DFT results

With DFT (PBE), we obtain for IrAg (P4/mmm, no. 123) (SL with (m, n) = (1, 1)) a formation enthalpy of 0.6 eV per atom.

Calculations on GaAlN2 (Pmn21, no. 31) (SL with (m, n) = (4, 4)) with DFT (PBE) yield a volume of 11 Å3/atom.

Calculations on W2S3Te (P3m1) with rev-vdW-DF2 yield a lattice parameter along the a axis of 3.256 Å, a unit-cell edge length c of 12.82 Å, a volumetric mass density of 8.349 g/cm^3, an average distance from each atom to its closest neighbor of 2.476 Å and a mean W–neighbor distance (6 nearest neighbors) of 2.501 Å.

With PBE+D3(BJ), we obtain for a free-standing 2D crystal of GaInS2 (180°-twisted bilayer, S-on-S stacking) (remark: doubtful) an electron affinity of 4.3 eV.

Calculations on a free-standing 2D crystal of GaSe with HSE06 hybrid DFT yield a calculated band gap of 3.0 eV.

Calculations on NbAl5 (P6322) with DFT (PBEsol) yield a volume of 16 Å3/atom.

Calculations on HgCuLi2Sb2 (P3m1, no. 156) (SL with (m, n) = (3, 3)) with DFT (PBEsol) yield a calculated band gap of 0.0 eV.

Calculations on FeRuNbSc (P4mm, no. 99) with SevenNet-l3i5 (machine-learned potential) yield a Voigt–Reuss–Hill shear modulus of 36.68 GPa, an aggregate Young's modulus Y (VRH) of 101.7 GPa, an elastic modulus C11 of 242.5 GPa, an elastic modulus C12 of 141.4 GPa, an elastic modulus C13 of 124.8 GPa and an elastic modulus C33 of 147.3 GPa.

With DFT (PBE), we obtain for Zn2TeS (P-4m2, no. 115) a formation enthalpy of -0.6 eV per atom.

With PBE+D3(BJ), we obtain for a free-standing 2D crystal of CoO2 a lattice parameter along the a axis of 2.805 Å, an average distance from each atom to its closest neighbor of 1.872 Å and a z_max − z_min of the atomic positions of 1.879 Å.

Calculations on SnZnMgSiO6 (R3, no. 146) (SL with (m, n) = (2, 2)) with MACE-MPA-0 (machine-learned potential) yield a formation enthalpy of -2.2 eV per atom.

With PET-OMAD-S (machine-learned potential), we obtain for WMoO6 (R-3m, no. 166) (SL with (m, n) = (2, 2)) a volume of 14 Å3/atom.

Calculations on Ni2Pd2Pt2CoFe (Pmmm, no. 47) (SL with (m, n) = (1, 1)) with EAM (force field) yield a Voigt–Reuss–Hill shear modulus of 56.24 GPa and an aggregate Young's modulus Y (VRH) of 154.4 GPa.

Calculations on a free-standing 2D crystal of CdCl2 (bilayer, parallel stacking, Cl above subsurface Cl) with PBE+D3(BJ) yield a lattice parameter along the a axis of 3.849 Å, an average distance from each atom to its closest neighbor of 2.653 Å, a z_max − z_min of the atomic positions of 8.777 Å and a distance between the centres of the two layers of 5.871 Å.

Calculations on a free-standing 2D crystal of WSeTe (bilayer, 0° twist, Se at the hollow site) with DFT-LDA (remark: doubtful) yield an ionisation energy of 4.1 eV.

Calculations on Nb2KRbO6 (P4mm, no. 99) (SL with (m, n) = (1, 1)) with DFT (PBEsol) (remark: doubtful: it includes the strain energy of another functional's geometry) yield a formation enthalpy of -2.6 eV per atom.

Calculations on a free-standing 2D crystal of SnS2 with r2SCAN meta-GGA yield an electron affinity of 5.2 eV.

Calculations on AlInPSb (P3m1, no. 156) with DFT (PBE) yield a lattice parameter along the a axis of 4.254 Å, a unit-cell edge length c of 7.134 Å, a volumetric mass density of 4.375 g/cm^3, an average distance from each atom to its closest neighbor of 2.584 Å and a mean Sb–neighbor distance (4 nearest neighbors) of 2.735 Å.

With r2SCAN+D3(BJ), we obtain for a free-standing 2D crystal of BiSbSeTe2 (bilayer, parallel stacking, Te over Se) a lattice parameter along the a axis of 4.240 Å, an average distance from each atom to its closest neighbor of 3.011 Å, a z_max − z_min of the atomic positions of 17.38 Å and a distance between the centres of the two layers of 10.24 Å.

With DFT-LDA, we obtain for fcc Sc a density of electronic states g(E) within roughly 0.4 eV on either side of the Fermi level of 1.663 states/eV per atom.

With PBE+D3(BJ), we obtain for a free-standing 2D crystal of MoSeTe a lattice parameter along the a axis of 3.392 Å, an average distance from each atom to its closest neighbor of 2.600 Å and a z_max − z_min of the atomic positions of 3.499 Å.

With PW91, we obtain for AlGa3P2SbAs (Cm, no. 8) (SL with (m, n) = (1, 1)) (remark: doubtful: it includes the strain energy of another functional's geometry) a formation enthalpy of -0.3 eV per atom.

Calculations on a free-standing 2D crystal of BiSbTe3 (bilayer, 180° twist, Te above subsurface Te) with HSE06@PBE yield a calculated band gap of 0.8 eV.

Calculations on TiNiSi (F-43m) with DFT (PBE) yield a harmonic average of the effective mass of holes over crystal directions of 1.109 mₑ.